CuCd2GaSe4 in I-42m / r²SCAN with spin–orbit coupling (remark: The undoped crystal's own electrons and holes change the coefficient by 10 μV/K or more up to 10¹⁸ per cm³ at 600 K and up to 10¹⁹ at 900 K, and the second set's often at heavier doping and lower temperature too. Those values, of which some even have their sign reversed, hang on the gap, and on giving electrons and holes the same relaxation time. r2SCAN usually makes a gap too narrow. HSE06 gives these bands a gap of 1.29 eV) / conductivity-to-relaxation-time ratio (undoped, a direction, 300 K): 3.3e-05 ×10¹⁸ per Ω m s / conductivity-to-relaxation-time ratio (undoped, a direction, 600 K): 0.023 ×10¹⁸ per Ω m s / conductivity-to-relaxation-time ratio (undoped, a direction, 900 K): 0.27 ×10¹⁸ per Ω m s / undoped conductivity σ along lattice vector c divided by scattering time τ at 300 K: 3.2e-05 ×10¹⁸ per Ω m s / undoped conductivity σ along lattice vector c divided by scattering time τ at 600 K: 0.023 ×10¹⁸ per Ω m s / undoped conductivity σ along lattice vector c divided by scattering time τ at 900 K: 0.26 ×10¹⁸ per Ω m s
Cr2GaC in P63/mmc, at 600 K / r2SCAN (remark: metallic, and in good metals electrons carry most of the heat; the lattice part leaves out scattering by electrons, so may be too high) / κ<sub>lat</sub>: 6.3 W/(m·K) / isotope-pure lattice thermal conductivity (LTC): 6.4 W/(m·K) / κ<sub>L</sub> at 100 nm grain size: 5.0 W/(m·K) / thermal diffusivity α (lattice only): 1.9 mm²/s / C<sub>V</sub> per unit volume: 3.28 MJ/(m³ K) / anharmonic phonon linewidth as a percentage of phonon frequency (weighted by heat capacity): 1.8